DFT results

- amorphous gallium-zinc oxide (5:1 Ga:Zn), O atom (neighbours Ga at 1.79 Å (which has 4 O), Zn at 1.94 Å (5 O), Ga at 1.97 Å (6 O)), defect-free, quenched sample 3, 1 eV broadening, energy scale calibrated to ZnO's measured peak: r²SCAN with half a core hole (remark: such values missed their lab check; a learned potential made the glass) oxygen K-edge photoabsorption onset (defined by σ reaching 0.25 Mb) 532.24 eV, normalized first moment of the O K-edge XAS spectrum over 528–548 eV 539.33 eV, photon energy of the 1st of 4 absorption maxima at the oxygen K edge 535.5 eV, O K-edge photoabsorption peak location (no. 2 of 4) 537.8 eV, O K-edge XANES peak position (peak 3 of 4) 539.9 eV, oxygen K-edge absorption peak energy (4th of 4 peaks) 541.7 eV
- a-InGaZnO$_4$ at a low density of 5.24 g/cm³, O atom (neighbours Ga at 1.82 Å (which has 5 O), Ga at 1.89 Å (4 O), In at 2.09 Å (5 O)), defect-free, quenched sample 7, rearranged to a lower form, 1 eV broadening, energy scale calibrated to ZnO's measured peak: r²SCAN with a full core hole (remark: such values missed their lab check; a learned potential made the glass) oxygen K-edge photoabsorption onset (defined by σ reaching 0.25 Mb) 532.53 eV, normalized first moment of the O K-edge XAS spectrum over 528–548 eV 538.88 eV, photon energy of the 1st of 2 absorption maxima at the oxygen K edge 535.0 eV, O K-edge photoabsorption peak location (no. 2 of 2) 538.0 eV